Calculations on S substituting for Ni at the (101) twin boundary in MnP-type NiSi (0.99 solute atoms per nm²) with GGA-PBEsol (remark: not checked against measurements; a lower structure may exist) yield a segregation energy from the same sort of site in bulk NiSi (negative if bound) (most stable site) of -1.70 eV.